{"formula": "dissociation of gas-phase TeF6⁺ into TeF5⁺ and F", "xc": "ωB97M-V//ωB97X-D3(BJ)", "remark": "not checked against measurements", "dissociation energy at 0 K [eV]": 0.40}
{"formula": "gas-phase dissociation AuMe(PH3)⁺ → Au(PH3) + CH3⁺", "xc": "ωB97M-V//ωB97X-D3(BJ)", "remark": "not checked against measurements", "dissociation energy at 0 K [eV]": 4.64}
{"formula": "the gas-phase dissociation HNiPr2⁺ → (CH3)2CHNHC(CH3)2⁺ + H", "case": "parent molecule: diisopropylamine", "xc": "ωB97M-V//ωB97X-D3(BJ)", "remark": "not checked against measurements", "dissociation energy at 0 K [eV]": 0.82}
{"formula": "SnF2⁺ + NH2 dissociation channel of isolated SnF2(NH2)⁺", "xc": "ωB97M-V//ωB97X-D3(BJ)", "remark": "not checked against measurements; a structure keeps a stray imaginary mode", "dissociation energy at 0 K [eV]": 3.30}